DFT results

| crystal | space group | theory | remark | alloy formation enthalpy from the I4/mmm parent compounds Cu<sub>2</sub>Bi<sub>2</sub>HfO<sub>4</sub>Se<sub>2</sub> and Cu<sub>2</sub>Bi<sub>2</sub>HfO<sub>4</sub>S<sub>2</sub> [meV/atom] |
|---|---|---|---|---|
| HfBi<sub>2</sub>Cu<sub>2</sub>O<sub>4</sub>SeS | No. 63 | DFT-HSE06 | doubtful: it includes the strain energy of another functional's geometry | 2.759 |
| Cu4Bi4Hf2O8SeS3 | Amm2 | DFT-PBEsol | doubtful: the cell and its end members may not have kept one structure | 1.536 |